Relaxed structures from a DFT study of a neutral Bi atom on Ge's site in H-covered Ge(001)-2×1

They can include metastable forms and reference structures, such as a clean host or a free molecule. Learned potentials proposed many of the starting structures, and made any amorphous part.

A slab (BiGe111H24, net moment 1 μB), relaxed in r2SCAN+rVV10 with the first 32 atoms held:
136
Lattice="11.3144 0 0 0 11.3144 0 0 0 32.5" pbc="T T F"
H 3.415 0.586 6
H 9.072 0.586 6
H 5.071 2.242 6
H 10.728 2.242 6
H 0.586 3.415 6
H 6.244 3.415 6
H 2.242 5.071 6
H 7.899 5.071 6
H 3.415 6.244 6
H 9.072 6.244 6
H 5.071 7.899 6
H 10.728 7.899 6
H 0.586 9.072 6
H 6.244 9.072 6
H 2.242 10.728 6
H 7.899 10.728 6
Ge 4.243 1.414 7
Ge 9.9 1.414 7
Ge 1.414 4.243 7
Ge 7.072 4.243 7
Ge 4.243 7.072 7
Ge 9.9 7.072 7
Ge 1.414 9.9 7
Ge 7.072 9.9 7
Ge 0 0 8.414
Ge 5.657 0 8.414
Ge 2.829 2.829 8.414
Ge 8.486 2.829 8.414
Ge 0 5.657 8.414
Ge 5.657 5.657 8.414
Ge 2.829 8.486 8.414
Ge 8.486 8.486 8.414
Ge 1.414 1.414 9.818
Ge 7.071 1.414 9.824
Ge 4.243 4.243 9.824
Ge 9.9 4.243 9.819
Ge 1.414 7.071 9.824
Ge 7.072 7.072 9.818
Ge 4.243 9.9 9.819
Ge 9.9 9.9 9.824
Ge 2.829 0 11.226
Ge 8.486 0 11.237
Ge 0 2.829 11.226
Ge 5.657 2.828 11.237
Ge 2.828 5.657 11.237
Ge 8.485 5.658 11.227
Ge 0 8.486 11.237
Ge 5.658 8.485 11.227
Ge 4.238 1.409 12.644
Ge 9.905 1.419 12.644
Ge 1.409 4.238 12.644
Ge 7.075 4.247 12.644
Ge 4.247 7.075 12.644
Ge 9.896 7.067 12.644
Ge 1.419 9.905 12.644
Ge 7.067 9.895 12.644
Ge 0.007 0.007 14.056
Ge 2.821 2.821 14.057
Ge 8.493 2.836 14.056
Ge 11.307 5.65 14.057
Ge 5.661 5.661 14.057
Ge 2.836 8.493 14.056
Ge 8.482 8.482 14.058
Ge 5.65 11.306 14.057
Ge 7.072 1.414 15.446
Ge 1.415 7.072 15.446
Ge 1.414 1.414 15.49
Ge 4.24 4.24 15.453
Ge 9.899 4.243 15.493
Ge 7.071 7.071 15.483
Ge 4.243 9.899 15.493
Ge 9.903 9.903 15.452
Ge 2.828 0.001 16.914
Ge 8.486 0.005 16.853
Ge 0.001 2.828 16.914
Ge 5.657 2.823 16.854
Ge 2.823 5.657 16.854
Ge 8.481 5.66 16.909
Ge 0.005 8.486 16.853
Ge 5.66 8.481 16.909
Ge 4.268 1.431 18.301
Ge 9.875 1.398 18.301
Ge 7.044 4.224 18.292
Ge 1.431 4.268 18.301
Ge 4.224 7.044 18.292
Ge 9.92 7.097 18.289
Ge 1.398 9.875 18.301
Ge 7.097 9.92 18.289
Ge 5.687 0.01 19.709
Ge 8.454 2.815 19.711
Ge 2.867 2.867 19.705
Ge 5.619 5.619 19.714
Ge 0.01 5.687 19.709
Ge 2.815 8.454 19.711
Ge 8.522 8.522 19.706
Ge 11.282 11.282 19.706
Ge 1.418 1.418 21.01
Ge 7.073 7.073 21.015
Ge 9.876 4.264 21.06
Ge 4.264 9.876 21.06
Ge 7.063 1.417 21.187
Ge 4.241 4.241 21.23
Ge 1.417 7.063 21.187
Ge 9.9 9.9 21.221
Ge 2.834 0.006 22.383
Ge 0.006 2.834 22.383
Ge 8.452 5.695 22.443
Ge 5.695 8.452 22.443
Ge 8.488 0.029 22.647
Ge 0.029 8.488 22.647
Ge 5.664 2.808 22.66
Ge 2.808 5.664 22.66
Ge 9.997 1.495 23.94
Ge 1.495 9.997 23.94
Ge 4.158 1.334 23.954
Ge 1.334 4.158 23.954
Ge 7.14 4.292 23.957
Ge 9.855 7.001 23.963
Ge 4.292 7.14 23.957
Ge 7.001 9.855 23.963
Ge 0.529 0.529 25.204
Ge 2.295 2.295 25.216
Ge 9.025 3.345 25.194
Ge 10.786 5.114 25.217
Ge 3.345 9.025 25.194
Ge 5.114 10.786 25.217
Ge 8.32 8.32 25.303
H 4.466 4.466 25.79
Bi 5.758 5.758 25.801
H 9.055 9.055 26.452
H 0.139 0.139 26.64
H 8.648 2.966 26.637
H 2.966 8.648 26.637
H 2.658 2.658 26.665
H 11.163 5.49 26.66
H 5.49 11.163 26.66

A slab (BiGe111H24), relaxed in r2SCAN+rVV10 with the first 32 atoms held:
136
Lattice="11.3144 0 0 0 11.3144 0 0 0 32.5" pbc="T T F"
H 3.415 0.586 6
H 9.072 0.586 6
H 5.071 2.242 6
H 10.728 2.242 6
H 0.586 3.415 6
H 6.244 3.415 6
H 2.242 5.071 6
H 7.899 5.071 6
H 3.415 6.244 6
H 9.072 6.244 6
H 5.071 7.899 6
H 10.728 7.899 6
H 0.586 9.072 6
H 6.244 9.072 6
H 2.242 10.728 6
H 7.899 10.728 6
Ge 4.243 1.414 7
Ge 9.9 1.414 7
Ge 1.414 4.243 7
Ge 7.072 4.243 7
Ge 4.243 7.072 7
Ge 9.9 7.072 7
Ge 1.414 9.9 7
Ge 7.072 9.9 7
Ge 0 0 8.414
Ge 5.657 0 8.414
Ge 2.829 2.829 8.414
Ge 8.486 2.829 8.414
Ge 0 5.657 8.414
Ge 5.657 5.657 8.414
Ge 2.829 8.486 8.414
Ge 8.486 8.486 8.414
Ge 1.414 1.415 9.818
Ge 7.072 1.414 9.824
Ge 4.242 4.243 9.824
Ge 9.9 4.243 9.819
Ge 1.414 7.071 9.824
Ge 7.072 7.072 9.819
Ge 4.243 9.9 9.818
Ge 9.9 9.9 9.824
Ge 2.828 -0.001 11.226
Ge 8.486 0.001 11.239
Ge 0 2.829 11.228
Ge 5.654 2.826 11.235
Ge 2.829 5.657 11.239
Ge 8.486 5.657 11.228
Ge 0 8.486 11.238
Ge 5.658 8.486 11.228
Ge 4.237 1.408 12.644
Ge 9.905 1.42 12.645
Ge 1.41 4.239 12.646
Ge 7.072 4.244 12.639
Ge 4.248 7.076 12.646
Ge 9.896 7.068 12.645
Ge 1.419 9.905 12.643
Ge 7.067 9.897 12.646
Ge 0.008 0.007 14.058
Ge 2.821 2.819 14.058
Ge 8.487 2.835 14.055
Ge 5.664 5.659 14.055
Ge 11.31 5.653 14.059
Ge 2.835 8.494 14.058
Ge 8.481 8.482 14.059
Ge 5.648 11.307 14.059
Ge 7.07 1.412 15.449
Ge 4.24 4.242 15.449
Ge 1.413 1.414 15.495
Ge 9.896 4.246 15.487
Ge 1.416 7.075 15.453
Ge 7.074 7.068 15.487
Ge 4.242 9.899 15.495
Ge 9.903 9.902 15.453
Ge 2.828 0 16.92
Ge 5.659 2.831 16.853
Ge 11.3 2.827 16.909
Ge 2.825 5.654 16.857
Ge 8.497 5.669 16.919
Ge 0.004 8.491 16.862
Ge 5.655 8.472 16.909
Ge 8.482 11.311 16.857
Ge 4.268 1.44 18.297
Ge 9.87 1.393 18.3
Ge 7.057 4.229 18.287
Ge 1.413 4.269 18.288
Ge 4.221 7.041 18.3
Ge 9.932 7.104 18.315
Ge 1.393 9.88 18.312
Ge 7.097 9.9 18.288
Ge 5.689 0.006 19.688
Ge 8.454 2.814 19.711
Ge 2.835 2.861 19.688
Ge 5.642 5.625 19.711
Ge 0.035 5.694 19.735
Ge 2.801 8.443 19.718
Ge 8.522 8.521 19.735
Ge 11.271 11.287 19.718
Ge 1.404 1.422 21.025
Ge 4.25 9.89 21.025
Ge 9.897 4.247 21.058
Ge 7.075 7.069 21.058
Ge 7.08 1.39 21.173
Ge 4.218 4.251 21.173
Ge 1.431 7.071 21.247
Ge 9.899 9.917 21.247
Ge 0.026 2.857 22.421
Ge 5.685 8.512 22.421
Ge 2.789 11.276 22.371
Ge 5.52 2.691 22.546
Ge 8.524 5.696 22.457
Ge 8.494 0.055 22.698
Ge 2.883 5.666 22.698
Ge 0 8.487 22.694
Ge 4.103 1.275 23.931
Ge 10.042 1.519 23.996
Ge 1.388 4.176 23.973
Ge 9.84 7.012 24.033
Ge 4.347 7.214 23.996
Ge 7.004 9.874 23.973
Ge 1.488 9.975 23.962
Bi 7.079 4.252 24.258
Ge 0.562 0.518 25.233
Ge 2.306 2.285 25.228
Ge 3.346 9.049 25.233
Ge 5.113 10.792 25.228
Ge 10.927 5.201 25.293
Ge 8.029 8.1 25.293
Ge 9.345 3.336 25.472
Ge 6.164 6.518 25.473
H 0.171 0.144 26.673
H 2.736 2.646 26.66
H 0.039 5.632 26.706
H 8.46 8.527 26.706
H 2.972 8.658 26.673
H 5.474 11.223 26.66
H 9.024 2.913 26.915
H 5.741 6.196 26.915

A slab (BiGe111H24), relaxed in r2SCAN+rVV10 with the first 32 atoms held:
136
Lattice="11.3144 0 0 0 11.3144 0 0 0 32.5" pbc="T T F"
H 3.415 0.586 6
H 9.072 0.586 6
H 5.071 2.242 6
H 10.728 2.242 6
H 0.586 3.415 6
H 6.244 3.415 6
H 2.242 5.071 6
H 7.899 5.071 6
H 3.415 6.244 6
H 9.072 6.244 6
H 5.071 7.899 6
H 10.728 7.899 6
H 0.586 9.072 6
H 6.244 9.072 6
H 2.242 10.728 6
H 7.899 10.728 6
Ge 4.243 1.414 7
Ge 9.9 1.414 7
Ge 1.414 4.243 7
Ge 7.072 4.243 7
Ge 4.243 7.072 7
Ge 9.9 7.072 7
Ge 1.414 9.9 7
Ge 7.072 9.9 7
Ge 0 0 8.414
Ge 5.657 0 8.414
Ge 2.829 2.829 8.414
Ge 8.486 2.829 8.414
Ge 0 5.657 8.414
Ge 5.657 5.657 8.414
Ge 2.829 8.486 8.414
Ge 8.486 8.486 8.414
Ge 1.414 1.414 9.819
Ge 7.072 1.413 9.823
Ge 4.242 4.244 9.823
Ge 9.9 4.243 9.819
Ge 1.414 7.071 9.824
Ge 7.071 7.072 9.819
Ge 4.243 9.9 9.819
Ge 9.9 9.9 9.824
Ge 2.828 0 11.228
Ge 8.486 0 11.238
Ge 0 2.829 11.229
Ge 5.657 2.829 11.232
Ge 2.829 5.657 11.238
Ge 8.486 5.657 11.228
Ge 0 8.486 11.237
Ge 5.657 8.486 11.229
Ge 4.241 1.413 12.64
Ge 9.904 1.418 12.646
Ge 1.41 4.239 12.646
Ge 7.073 4.245 12.64
Ge 4.247 7.075 12.646
Ge 9.897 7.068 12.645
Ge 1.417 9.903 12.645
Ge 7.067 9.896 12.646
Ge 0.005 0.004 14.06
Ge 2.826 2.822 14.056
Ge 8.488 2.835 14.056
Ge 5.664 5.659 14.056
Ge 11.309 5.653 14.06
Ge 2.833 8.491 14.06
Ge 8.481 8.48 14.06
Ge 5.65 11.312 14.056
Ge 1.419 1.412 15.487
Ge 7.073 1.412 15.454
Ge 4.241 4.245 15.453
Ge 9.895 4.245 15.487
Ge 1.413 7.072 15.458
Ge 7.073 7.067 15.487
Ge 4.241 9.905 15.487
Ge 9.901 9.899 15.458
Ge 8.486 -0.001 16.865
Ge 0 2.829 16.898
Ge 5.657 2.829 16.855
Ge 2.828 5.658 16.865
Ge 8.492 5.664 16.92
Ge 0 8.486 16.869
Ge 5.657 8.486 16.898
Ge 2.822 11.308 16.92
Ge 4.262 1.434 18.293
Ge 9.899 1.391 18.292
Ge 7.052 4.223 18.293
Ge 1.415 4.267 18.292
Ge 4.219 7.07 18.292
Ge 9.924 7.096 18.319
Ge 1.389 9.876 18.319
Ge 7.095 9.901 18.292
Ge 2.824 2.84 19.691
Ge 8.49 2.818 19.691
Ge 0.033 5.689 19.738
Ge 5.646 5.661 19.691
Ge 2.797 8.453 19.738
Ge 8.517 8.519 19.738
Ge 5.668 11.311 19.691
Ge 11.281 11.283 19.737
Ge 7.176 1.31 21.104
Ge 1.41 1.411 21.068
Ge 9.904 4.247 21.068
Ge 4.138 4.348 21.104
Ge 7.075 7.075 21.068
Ge 4.239 9.896 21.068
Ge 1.41 7.076 21.253
Ge 9.904 9.897 21.253
Ge 0 2.829 22.44
Ge 5.657 8.486 22.44
Ge 8.518 5.69 22.451
Ge 2.796 11.282 22.45
Ge 2.826 5.66 22.713
Ge 0 8.486 22.703
Ge 8.488 11.312 22.714
Bi 5.657 2.829 22.791
Ge 9.962 1.522 24.003
Ge 1.352 4.136 24.002
Ge 9.843 7.015 24.008
Ge 4.35 7.134 24.002
Ge 6.964 9.838 24.002
Ge 1.471 9.957 24.008
Ge 4.001 1.172 24.185
Ge 7.314 4.485 24.186
Ge 0.451 0.482 25.277
Ge 10.864 5.175 25.277
Ge 8.004 8.035 25.277
Ge 3.311 8.936 25.277
Ge 2.173 2.255 25.357
Ge 9.142 3.403 25.358
Ge 6.232 6.313 25.357
Ge 5.083 10.659 25.357
H 0.034 0.073 26.699
H 11.281 5.585 26.699
H 2.901 8.52 26.7
H 8.413 8.452 26.699
H 2.538 2.652 26.796
H 8.778 3.006 26.797
H 5.834 5.949 26.796
H 5.48 11.024 26.796

A slab (BiGe111H24), relaxed in r2SCAN+rVV10 with the first 32 atoms held:
136
Lattice="11.3144 0 0 0 11.3144 0 0 0 32.5" pbc="T T F"
H 3.415 0.586 6
H 9.072 0.586 6
H 5.071 2.242 6
H 10.728 2.242 6
H 0.586 3.415 6
H 6.244 3.415 6
H 2.242 5.071 6
H 7.899 5.071 6
H 3.415 6.244 6
H 9.072 6.244 6
H 5.071 7.899 6
H 10.728 7.899 6
H 0.586 9.072 6
H 6.244 9.072 6
H 2.242 10.728 6
H 7.899 10.728 6
Ge 4.243 1.414 7
Ge 9.9 1.414 7
Ge 1.414 4.243 7
Ge 7.072 4.243 7
Ge 4.243 7.072 7
Ge 9.9 7.072 7
Ge 1.414 9.9 7
Ge 7.072 9.9 7
Ge 0 0 8.414
Ge 5.657 0 8.414
Ge 2.829 2.829 8.414
Ge 8.486 2.829 8.414
Ge 0 5.657 8.414
Ge 5.657 5.657 8.414
Ge 2.829 8.486 8.414
Ge 8.486 8.486 8.414
Ge 1.414 1.415 9.818
Ge 7.072 1.414 9.825
Ge 4.243 4.243 9.825
Ge 9.901 4.242 9.817
Ge 1.414 7.072 9.825
Ge 7.07 7.073 9.817
Ge 4.243 9.9 9.818
Ge 9.9 9.9 9.825
Ge 2.828 0 11.225
Ge 8.486 0 11.24
Ge 0 2.828 11.228
Ge 5.657 2.828 11.24
Ge 2.829 5.657 11.24
Ge 8.486 5.657 11.222
Ge 0 8.486 11.24
Ge 5.657 8.486 11.228
Ge 4.237 1.408 12.644
Ge 9.906 1.419 12.646
Ge 1.41 4.237 12.646
Ge 7.078 4.25 12.641
Ge 4.247 7.077 12.646
Ge 9.893 7.064 12.641
Ge 1.42 9.906 12.644
Ge 7.065 9.896 12.646
Ge 0.01 0.007 14.061
Ge 2.821 2.819 14.061
Ge 8.494 2.84 14.057
Ge 11.303 5.649 14.057
Ge 5.668 5.665 14.057
Ge 2.836 8.496 14.061
Ge 8.477 8.475 14.057
Ge 5.647 11.307 14.061
Ge 7.069 1.421 15.443
Ge 4.249 4.241 15.443
Ge 1.407 7.074 15.443
Ge 9.902 9.893 15.443
Ge 1.415 1.413 15.503
Ge 9.902 4.24 15.5
Ge 7.068 7.074 15.5
Ge 4.241 9.902 15.503
Ge 8.485 0 16.834
Ge 2.828 5.657 16.834
Ge 2.828 0 16.935
Ge 0.001 2.827 16.931
Ge 5.655 2.827 16.86
Ge 8.485 5.657 16.922
Ge 0.001 8.488 16.86
Ge 5.655 8.488 16.931
Ge 4.269 1.441 18.314
Ge 9.878 1.367 18.292
Ge 7.049 4.221 18.301
Ge 1.462 4.265 18.292
Ge 4.195 7.05 18.292
Ge 9.922 7.094 18.301
Ge 1.388 9.874 18.314
Ge 7.093 9.948 18.292
Ge 5.692 0.04 19.736
Ge 8.431 2.754 19.701
Ge 2.868 2.864 19.736
Ge 5.582 5.603 19.701
Ge 0.075 5.712 19.7
Ge 2.788 8.451 19.736
Ge 8.54 8.561 19.701
Ge 11.279 11.275 19.736
Ge 10.033 4.11 20.918
Ge 6.938 7.205 20.918
Ge 1.428 1.4 21.043
Ge 4.228 9.915 21.043
Ge 7.072 1.409 21.267
Ge 4.237 4.244 21.267
Ge 1.419 7.071 21.267
Ge 9.899 9.906 21.267
Ge 2.828 0 22.424
Ge 0.036 2.793 22.45
Bi 8.486 5.658 22.452
Ge 5.621 8.522 22.451
Ge 8.486 0 22.731
Ge 5.634 2.806 22.732
Ge 2.828 5.658 22.731
Ge 0.023 8.509 22.732
Ge 4.14 1.313 24.004
Ge 9.988 1.496 24.014
Ge 1.332 4.155 24.014
Ge 4.324 7.16 24.014
Ge 6.983 9.819 24.014
Ge 1.516 10.003 24.004
Ge 7.046 4.219 24.23
Ge 9.925 7.097 24.23
Ge 0.54 0.537 25.276
Ge 2.292 2.289 25.276
Ge 9.053 3.334 25.344
Ge 10.81 5.091 25.344
Ge 6.161 6.225 25.344
Ge 7.918 7.982 25.344
Ge 3.364 9.027 25.276
Ge 5.116 10.779 25.276
H 0.153 0.146 26.712
H 2.683 2.676 26.712
H 2.974 8.639 26.712
H 5.504 11.169 26.712
H 8.751 2.918 26.795
H 11.225 5.392 26.795
H 5.746 5.923 26.795
H 8.22 8.397 26.795

A slab (BiGe111H24), relaxed in r2SCAN+rVV10 with the first 32 atoms held:
136
Lattice="11.3144 0 0 0 11.3144 0 0 0 32.5" pbc="T T F"
H 3.415 0.586 6
H 9.072 0.586 6
H 5.071 2.242 6
H 10.728 2.242 6
H 0.586 3.415 6
H 6.244 3.415 6
H 2.242 5.071 6
H 7.899 5.071 6
H 3.415 6.244 6
H 9.072 6.244 6
H 5.071 7.899 6
H 10.728 7.899 6
H 0.586 9.072 6
H 6.244 9.072 6
H 2.242 10.728 6
H 7.899 10.728 6
Ge 4.243 1.414 7
Ge 9.9 1.414 7
Ge 1.414 4.243 7
Ge 7.072 4.243 7
Ge 4.243 7.072 7
Ge 9.9 7.072 7
Ge 1.414 9.9 7
Ge 7.072 9.9 7
Ge 0 0 8.414
Ge 5.657 0 8.414
Ge 2.829 2.829 8.414
Ge 8.486 2.829 8.414
Ge 0 5.657 8.414
Ge 5.657 5.657 8.414
Ge 2.829 8.486 8.414
Ge 8.486 8.486 8.414
Ge 1.414 1.414 9.82
Ge 7.071 1.414 9.824
Ge 4.243 4.243 9.819
Ge 9.9 4.243 9.82
Ge 1.414 7.072 9.824
Ge 7.072 7.072 9.82
Ge 4.243 9.9 9.82
Ge 9.9 9.9 9.823
Ge 2.828 -0.001 11.229
Ge 8.486 -0.001 11.238
Ge -0.001 2.828 11.23
Ge 5.654 2.831 11.233
Ge 2.831 5.655 11.233
Ge 8.486 5.658 11.23
Ge -0.001 8.486 11.238
Ge 5.658 8.486 11.23
Ge 4.238 1.415 12.642
Ge 9.903 1.417 12.647
Ge 1.414 4.239 12.642
Ge 7.071 4.247 12.642
Ge 4.247 7.071 12.642
Ge 9.896 7.069 12.647
Ge 1.416 9.904 12.647
Ge 7.069 9.897 12.647
Ge 0.005 0.005 14.065
Ge 5.652 0.001 14.054
Ge 2.819 2.819 14.062
Ge 8.484 2.834 14.054
Ge 0.001 5.652 14.054
Ge 5.666 5.667 14.062
Ge 2.834 8.484 14.054
Ge 8.48 8.481 14.065
Ge 4.243 4.243 15.449
Ge 1.412 1.412 15.503
Ge 7.074 1.412 15.457
Ge 9.9 4.243 15.474
Ge 1.412 7.074 15.457
Ge 7.073 7.074 15.503
Ge 4.243 9.9 15.474
Ge 9.9 9.9 15.463
Ge 8.485 0 16.872
Ge 5.655 2.83 16.857
Ge 11.288 2.823 16.912
Ge 2.83 5.656 16.857
Ge 8.512 5.663 16.912
Ge 0 8.486 16.872
Ge 5.662 8.512 16.912
Ge 2.823 11.288 16.912
Ge 4.28 1.393 18.276
Ge 9.875 1.388 18.325
Ge 7.092 4.206 18.276
Ge 1.393 4.28 18.276
Ge 4.205 7.093 18.277
Ge 9.925 7.099 18.325
Ge 1.387 9.875 18.325
Ge 7.098 9.925 18.325
Ge 2.728 2.729 19.596
Ge 5.757 5.757 19.597
Ge 5.691 0.029 19.75
Ge 8.457 2.795 19.75
Ge 0.029 5.692 19.75
Ge 2.794 8.457 19.75
Ge 8.534 8.535 19.751
Ge 11.265 11.266 19.751
Ge 1.382 1.382 21.085
Ge 9.9 4.243 21.066
Ge 7.103 7.104 21.085
Ge 4.243 9.9 21.066
Ge 7.1 1.386 21.267
Bi 4.242 4.243 21.269
Ge 1.385 7.101 21.267
Ge 9.9 9.9 21.28
Ge 11.31 2.839 22.453
Ge 8.49 5.648 22.453
Ge 5.647 8.49 22.453
Ge 2.838 11.311 22.453
Ge 11.303 8.497 22.747
Ge 8.496 11.304 22.747
Ge 5.783 2.702 22.896
Ge 2.702 5.784 22.896
Ge 9.987 1.509 24.027
Ge 9.812 6.978 24.027
Ge 6.977 9.813 24.027
Ge 1.508 9.988 24.027
Ge 4.145 1.291 24.072
Ge 1.29 4.146 24.072
Ge 7.195 4.34 24.072
Ge 4.34 7.196 24.072
Ge 0.533 0.533 25.286
Ge 2.287 2.288 25.315
Ge 9.039 3.359 25.33
Ge 10.761 5.128 25.331
Ge 6.198 6.199 25.315
Ge 7.952 7.953 25.286
Ge 3.358 9.04 25.33
Ge 5.127 10.762 25.33
H 0.146 0.147 26.724
H 8.339 8.34 26.724
H 2.669 2.67 26.754
H 8.648 2.951 26.76
H 11.152 5.536 26.76
H 5.816 5.817 26.754
H 2.95 8.649 26.76
H 5.535 11.152 26.76

A slab (BiGe111H24), relaxed in r2SCAN+rVV10 with the first 32 atoms held:
136
Lattice="11.3144 0 0 0 11.3144 0 0 0 32.5" pbc="T T F"
H 3.415 0.586 6
H 9.072 0.586 6
H 5.071 2.242 6
H 10.728 2.242 6
H 0.586 3.415 6
H 6.244 3.415 6
H 2.242 5.071 6
H 7.899 5.071 6
H 3.415 6.244 6
H 9.072 6.244 6
H 5.071 7.899 6
H 10.728 7.899 6
H 0.586 9.072 6
H 6.244 9.072 6
H 2.242 10.728 6
H 7.899 10.728 6
Ge 4.243 1.414 7
Ge 9.9 1.414 7
Ge 1.414 4.243 7
Ge 7.072 4.243 7
Ge 4.243 7.072 7
Ge 9.9 7.072 7
Ge 1.414 9.9 7
Ge 7.072 9.9 7
Ge 0 0 8.414
Ge 5.657 0 8.414
Ge 2.829 2.829 8.414
Ge 8.486 2.829 8.414
Ge 0 5.657 8.414
Ge 5.657 5.657 8.414
Ge 2.829 8.486 8.414
Ge 8.486 8.486 8.414
Ge 1.414 1.414 9.817
Ge 7.071 1.414 9.825
Ge 4.242 4.243 9.826
Ge 9.9 4.243 9.818
Ge 1.414 7.072 9.825
Ge 7.071 7.072 9.814
Ge 4.243 9.9 9.818
Ge 9.9 9.901 9.826
Ge 2.828 0.001 11.226
Ge 8.486 0.001 11.241
Ge 0 2.828 11.226
Ge 5.656 2.827 11.241
Ge 2.827 5.657 11.241
Ge 8.483 5.66 11.223
Ge 0.001 8.487 11.241
Ge 5.659 8.484 11.223
Ge 4.236 1.408 12.647
Ge 9.907 1.421 12.647
Ge 1.408 4.236 12.646
Ge 7.076 4.251 12.642
Ge 4.251 7.076 12.642
Ge 9.891 7.067 12.642
Ge 1.421 9.907 12.647
Ge 7.067 9.892 12.642
Ge 0.009 0.01 14.064
Ge 2.818 2.819 14.064
Ge 8.495 2.845 14.056
Ge 11.298 5.648 14.055
Ge 5.662 5.662 14.061
Ge 2.844 8.496 14.055
Ge 8.48 8.481 14.061
Ge 5.647 11.298 14.056
Ge 7.071 1.415 15.427
Ge 1.414 7.072 15.427
Ge 1.414 1.415 15.509
Ge 4.24 4.241 15.454
Ge 9.9 4.243 15.508
Ge 7.071 7.072 15.495
Ge 4.242 9.901 15.508
Ge 9.902 9.902 15.453
Ge 8.49 0.024 16.843
Ge 5.652 2.806 16.843
Ge 2.805 5.653 16.843
Ge 0.023 8.49 16.843
Ge 2.828 0 16.939
Ge -0.001 2.829 16.939
Ge 8.48 5.663 16.93
Ge 5.663 8.48 16.93
Ge 4.267 1.438 18.32
Ge 9.875 1.391 18.32
Ge 7.057 4.179 18.284
Ge 1.437 4.268 18.32
Ge 4.178 7.058 18.284
Ge 9.964 7.086 18.284
Ge 1.39 9.876 18.32
Ge 7.085 9.965 18.284
Ge 5.473 5.474 19.625
Ge 8.669 8.67 19.625
Ge 5.696 0.045 19.748
Ge 8.447 2.785 19.748
Ge 2.85 2.851 19.743
Ge 0.044 5.696 19.748
Ge 2.784 8.447 19.748
Ge 11.292 11.293 19.743
Ge 9.935 4.208 21.046
Ge 4.207 9.936 21.046
Ge 1.414 1.415 21.065
Bi 7.071 7.072 21.05
Ge 7.071 1.415 21.271
Ge 4.202 4.203 21.299
Ge 1.414 7.072 21.271
Ge 9.94 9.941 21.299
Ge 2.815 0.014 22.45
Ge 0.012 2.816 22.45
Ge 8.614 5.529 22.578
Ge 5.528 8.615 22.578
Ge 8.48 0.015 22.748
Ge 5.661 2.814 22.748
Ge 2.813 5.663 22.748
Ge 0.014 8.482 22.748
Ge 4.149 1.323 24.027
Ge 9.992 1.507 24.027
Ge 1.322 4.151 24.027
Ge 1.506 9.994 24.027
Ge 7.152 4.288 24.088
Ge 9.855 6.991 24.088
Ge 4.287 7.153 24.088
Ge 6.99 9.856 24.088
Ge 0.537 0.538 25.289
Ge 2.29 2.292 25.289
Ge 9.04 3.344 25.34
Ge 10.799 5.103 25.34
Ge 6.195 6.197 25.295
Ge 7.946 7.948 25.295
Ge 3.343 9.042 25.34
Ge 5.101 10.8 25.34
H 0.149 0.151 26.726
H 2.678 2.679 26.726
H 5.823 5.824 26.74
H 8.319 8.32 26.74
H 8.688 2.933 26.779
H 11.21 5.456 26.779
H 2.931 8.689 26.78
H 5.454 11.212 26.78
